First-principles data

With r2SCAN meta-GGA, we obtain for beryllium sulphide (space group R3m) a bulk over shear modulus of 1.39, a longitudinal sound speed of 8.98 km/s, a transverse sound speed of 5.44 km/s, a mean sound speed of 6.01 km/s, a Debye temperature of 735 K and a minimum lattice thermal conductivity of 1.9 W/(m K).
Calculations on Gd2O14STe4 (space group P-1) with r2SCAN meta-GGA yield a bulk over shear modulus of 1.97, a longitudinal sound speed of 3.80 km/s, a transverse sound speed of 2.09 km/s, a mean sound speed of 2.33 km/s, a Debye temperature of 283 K and a minimum lattice thermal conductivity of 0.74 W/(m K).
Calculations on AlH3 (space group R-3c) with r2SCAN meta-GGA yield a bulk over shear modulus of 0.78, a longitudinal sound speed of 8.33 km/s, a transverse sound speed of 5.73 km/s, a mean sound speed of 6.24 km/s, a Debye temperature of 916 K and a minimum lattice thermal conductivity of 2.7 W/(m K).
Calculations on MgGeP (space group P-3m1) with r2SCAN meta-GGA (remark: metallic, and in good metals electrons carry most of the heat) yield a bulk over shear modulus of 1.96, a longitudinal sound speed of 5.68 km/s, a transverse sound speed of 3.13 km/s, a mean sound speed of 3.49 km/s, a Debye temperature of 368 K and a minimum lattice thermal conductivity of 0.83 W/(m K).
With r2SCAN meta-GGA, we obtain for Ba2Mg12Si7 (space group P-3) a bulk over shear modulus of 1.23, a longitudinal sound speed of 6.36 km/s, a transverse sound speed of 3.97 km/s, a mean sound speed of 4.37 km/s, a Debye temperature of 464 K and a minimum lattice thermal conductivity of 1.0 W/(m K).
Calculations on C2H8Cl2CuN4 (space group C2/c) with r2SCAN+rVV10 yield a bulk over shear modulus of 2.37, a longitudinal sound speed of 3.57 km/s, a transverse sound speed of 1.86 km/s, a mean sound speed of 2.08 km/s, a Debye temperature of 279 K and a minimum lattice thermal conductivity of 0.82 W/(m K).
With r2SCAN meta-GGA, we obtain for Fe2Hf4In5 (space group P2/m) (remark: metallic, and in good metals electrons carry most of the heat) a bulk over shear modulus of 1.66, a longitudinal sound speed of 4.12 km/s, a transverse sound speed of 2.38 km/s, a mean sound speed of 2.65 km/s, a Debye temperature of 290 K and a minimum lattice thermal conductivity of 0.67 W/(m K).
Calculations on Ca3La2Ir3O14 (space group C2/m) with r2SCAN meta-GGA (remark: metallic, and in good metals electrons carry most of the heat) yield a bulk over shear modulus of 2.01, a longitudinal sound speed of 6.07 km/s, a transverse sound speed of 3.32 km/s, a mean sound speed of 3.70 km/s, a Debye temperature of 466 K and a minimum lattice thermal conductivity of 1.3 W/(m K).
With r2SCAN+U, we obtain for ZnMnTi(PO4)3 (space group Cc) a bulk over shear modulus of 3.79, a longitudinal sound speed of 7.31 km/s, a transverse sound speed of 3.23 km/s, a mean sound speed of 3.65 km/s, a Debye temperature of 474 K and a minimum lattice thermal conductivity of 1.5 W/(m K).
Calculations on Mg8Sc3 (space group R-3m) with r2SCAN meta-GGA (remark: metallic, and in good metals electrons carry most of the heat) yield a bulk over shear modulus of 1.48, a longitudinal sound speed of 6.29 km/s, a transverse sound speed of 3.75 km/s, a mean sound speed of 4.15 km/s, a Debye temperature of 437 K and a minimum lattice thermal conductivity of 0.96 W/(m K).
With r2SCAN+rVV10, we obtain for AgCaLaSe3 (space group Cmcm) a bulk over shear modulus of 3.25, a longitudinal sound speed of 3.49 km/s, a transverse sound speed of 1.63 km/s, a mean sound speed of 1.83 km/s, a Debye temperature of 184 K and a minimum lattice thermal conductivity of 0.43 W/(m K).
Calculations on AlIrMnNi (space group F-43m) with r2SCAN meta-GGA (remark: metallic, and in good metals electrons carry most of the heat) yield a bulk over shear modulus of 2.16, a longitudinal sound speed of 5.53 km/s, a transverse sound speed of 2.96 km/s, a mean sound speed of 3.30 km/s, a Debye temperature of 417 K and a minimum lattice thermal conductivity of 1.1 W/(m K).
Calculations on PdPtSc2 (space group P4/mmm) with r2SCAN meta-GGA (remark: metallic, and in good metals electrons carry most of the heat) yield a bulk over shear modulus of 3.14, a longitudinal sound speed of 4.61 km/s, a transverse sound speed of 2.18 km/s, a mean sound speed of 2.45 km/s, a Debye temperature of 280 K and a minimum lattice thermal conductivity of 0.73 W/(m K).
Calculations on Mo3PdTi4 (space group Pmmm) with r2SCAN meta-GGA (remark: metallic, and in good metals electrons carry most of the heat) yield a bulk over shear modulus of 3.60, a longitudinal sound speed of 5.62 km/s, a transverse sound speed of 2.53 km/s, a mean sound speed of 2.86 km/s, a Debye temperature of 340 K and a minimum lattice thermal conductivity of 0.95 W/(m K).
With r2SCAN meta-GGA, we obtain for Al5Cu2La (space group Immm) (remark: metallic, and in good metals electrons carry most of the heat) a bulk over shear modulus of 1.43, a longitudinal sound speed of 6.24 km/s, a transverse sound speed of 3.75 km/s, a mean sound speed of 4.15 km/s, a Debye temperature of 476 K and a minimum lattice thermal conductivity of 1.1 W/(m K).
Calculations on Ni4Sc3Zn (space group R-3m) with r2SCAN meta-GGA (remark: metallic, and in good metals electrons carry most of the heat) yield a bulk over shear modulus of 3.29, a longitudinal sound speed of 5.28 km/s, a transverse sound speed of 2.46 km/s, a mean sound speed of 2.77 km/s, a Debye temperature of 338 K and a minimum lattice thermal conductivity of 0.95 W/(m K).
With r2SCAN meta-GGA, we obtain for Cu2Ge2La3Rh2Si2 (space group Immm) (remark: metallic, and in good metals electrons carry most of the heat) a bulk over shear modulus of 1.73, a longitudinal sound speed of 5.16 km/s, a transverse sound speed of 2.94 km/s, a mean sound speed of 3.27 km/s, a Debye temperature of 360 K and a minimum lattice thermal conductivity of 0.84 W/(m K).
Calculations on Pd2Zn2Zr (space group C2/m) with r2SCAN meta-GGA (remark: metallic, and in good metals electrons carry most of the heat) yield a bulk over shear modulus of 4.74, a longitudinal sound speed of 4.46 km/s, a transverse sound speed of 1.81 km/s, a mean sound speed of 2.05 km/s, a Debye temperature of 244 K and a minimum lattice thermal conductivity of 0.72 W/(m K).
With r2SCAN meta-GGA, we obtain for AgAu3Ca2Ga4 (space group P-4m2) (remark: metallic, and in good metals electrons carry most of the heat) a bulk over shear modulus of 3.54, a longitudinal sound speed of 3.61 km/s, a transverse sound speed of 1.64 km/s, a mean sound speed of 1.84 km/s, a Debye temperature of 201 K and a minimum lattice thermal conductivity of 0.52 W/(m K).
With r2SCAN+rVV10, we obtain for CaLaAuTe3 (space group Cmcm) a bulk over shear modulus of 2.63, a longitudinal sound speed of 3.04 km/s, a transverse sound speed of 1.53 km/s, a mean sound speed of 1.71 km/s, a Debye temperature of 163 K and a minimum lattice thermal conductivity of 0.35 W/(m K).
With r2SCAN meta-GGA, we obtain for LaCo2Si (space group Cmcm) (remark: metallic, and in good metals electrons carry most of the heat) a bulk over shear modulus of 2.21, a longitudinal sound speed of 4.91 km/s, a transverse sound speed of 2.61 km/s, a mean sound speed of 2.91 km/s, a Debye temperature of 336 K and a minimum lattice thermal conductivity of 0.85 W/(m K).
Calculations on lithium yttrium iodide (space group C2) with r2SCAN+rVV10 yield a bulk over shear modulus of 1.59, a longitudinal sound speed of 2.62 km/s, a transverse sound speed of 1.54 km/s, a mean sound speed of 1.70 km/s, a Debye temperature of 158 K and a minimum lattice thermal conductivity of 0.31 W/(m K).
With r2SCAN meta-GGA, we obtain for Mn3Pt2Rh3 (space group Cmmm) (remark: metallic, and in good metals electrons carry most of the heat) a bulk over shear modulus of 1.97, a longitudinal sound speed of 5.08 km/s, a transverse sound speed of 2.79 km/s, a mean sound speed of 3.11 km/s, a Debye temperature of 383 K and a minimum lattice thermal conductivity of 1.0 W/(m K).
Calculations on Cr2S3Se (space group P3m1) with r2SCAN+rVV10 yield a bulk over shear modulus of 1.64, a longitudinal sound speed of 4.12 km/s, a transverse sound speed of 2.39 km/s, a mean sound speed of 2.65 km/s, a Debye temperature of 302 K and a minimum lattice thermal conductivity of 0.73 W/(m K).
With r2SCAN meta-GGA, we obtain for Ag3Pt (space group R-3m) (remark: metallic, and in good metals electrons carry most of the heat) a bulk over shear modulus of 3.15, a longitudinal sound speed of 3.91 km/s, a transverse sound speed of 1.85 km/s, a mean sound speed of 2.08 km/s, a Debye temperature of 243 K and a minimum lattice thermal conductivity of 0.65 W/(m K).
With r2SCAN meta-GGA, we obtain for LaMg2Zn (space group F-43m) (remark: metallic, and in good metals electrons carry most of the heat) a bulk over shear modulus of 1.60, a longitudinal sound speed of 4.39 km/s, a transverse sound speed of 2.56 km/s, a mean sound speed of 2.84 km/s, a Debye temperature of 294 K and a minimum lattice thermal conductivity of 0.64 W/(m K).
With r2SCAN meta-GGA, we obtain for Sc5TiZn4 (space group P4/mmm) (remark: metallic, and in good metals electrons carry most of the heat) a bulk over shear modulus of 1.70, a longitudinal sound speed of 5.52 km/s, a transverse sound speed of 3.17 km/s, a mean sound speed of 3.52 km/s, a Debye temperature of 392 K and a minimum lattice thermal conductivity of 0.92 W/(m K).
Calculations on Ge3PTe4Y8 (space group R-3m) with r2SCAN+rVV10 (remark: metallic, and in good metals electrons carry most of the heat) yield a bulk over shear modulus of 1.49, a longitudinal sound speed of 4.84 km/s, a transverse sound speed of 2.88 km/s, a mean sound speed of 3.19 km/s, a Debye temperature of 317 K and a minimum lattice thermal conductivity of 0.66 W/(m K).
Calculations on LaRuZn2 (space group Pnma) with r2SCAN meta-GGA (remark: metallic, and in good metals electrons carry most of the heat) yield a bulk over shear modulus of 3.15, a longitudinal sound speed of 3.93 km/s, a transverse sound speed of 1.86 km/s, a mean sound speed of 2.09 km/s, a Debye temperature of 231 K and a minimum lattice thermal conductivity of 0.59 W/(m K).
With r2SCAN meta-GGA, we obtain for CIn2NTi4 (space group P-3m1) (remark: metallic, and in good metals electrons carry most of the heat) a bulk over shear modulus of 1.41, a longitudinal sound speed of 6.66 km/s, a transverse sound speed of 4.02 km/s, a mean sound speed of 4.45 km/s, a Debye temperature of 541 K and a minimum lattice thermal conductivity of 1.4 W/(m K).
Calculations on Rb2Pt(H2O2)(CN)4 (space group C2/c) with r2SCAN meta-GGA yield a bulk over shear modulus of 2.15, a longitudinal sound speed of 2.78 km/s, a transverse sound speed of 1.49 km/s, a mean sound speed of 1.66 km/s, a Debye temperature of 193 K and a minimum lattice thermal conductivity of 0.49 W/(m K).
Calculations on C15H9N3O2 (space group P-1) with r2SCAN+rVV10 yield a bulk over shear modulus of 2.21, a longitudinal sound speed of 3.78 km/s, a transverse sound speed of 2.01 km/s, a mean sound speed of 2.24 km/s, a Debye temperature of 316 K and a minimum lattice thermal conductivity of 0.97 W/(m K).